Computed values

According to rev-vdW-DF2//r2SCAN+rVV10, NH₃ adsorbate on OCH₃-modified α-cristobalite SiO₂(101) (OCH₃: 4.9 nm⁻²) (associative (non-dissociative) adsorption at 0.61 nm⁻²) (remark: not checked against measurements; distant slab atoms move, so it may depend on the cell's size; at best metastable, as a reacted form is lower in r2SCAN+rVV10) has an Ead (negative values indicate attraction to the surface) of -0.25 eV.
According to r2SCAN-D4//ωB97X-D3(BJ), the gas-phase abstraction Ru(PhEt)(chd) + CH3 → Ru(cyclo[C(CH2CH2)CHCHCHCHCH])(chd) + CH4 (PhEt: ethylbenzene, chd: 1,3-cyclohexadiene) (remark: the same calculation in ωB97M-V missed its lab check on activation energies) has an activation enthalpy at 298 K relative to the separated reactants on the doublet surface of 39.1 kJ mol⁻¹.
According to PBEsol Born charges, the cell's unreacted Si-H bonds (9, held in place) around the step SbH3(g) → SbH2* + H* (at two bonded surface atoms (bare Si and bare Si)) on otherwise hydrogen-terminated Si(110) surface (supercell cross-section 1.3 nm²) (remark: not checked against measurements; the product may have lower forms; rough, from few k-points) has a sum of the infrared intensities of their stretching vibrations after the step, for light polarized along the surface normal of 50 km/mol.
According to transition-state theory on r2SCAN+rVV10, one Xe atom in a-SiOCN (11 at.% H, Si₄₀O₄₀N₁₈C₁₀H₁₄ supercell) (at the bottleneck of one simulation cell, in a ring of 9 Si, 6 N and 3 O atoms, centered 1.75 Å from the nearest atom of the unperturbed glass, shortest contact Xe–H 2.48 Å) (remark: not checked against measurements; the glass is a bond-switching model; uncertain by an order of magnitude or more; a real film may be far more permeable) has a log10(P in mol/m/s/Pa) for the given cell, dilute-gas regime, 200 °C of -40.3 and a log10(P in mol/m/s/Pa) for the given cell, dilute-gas regime, 400 °C of -32.7.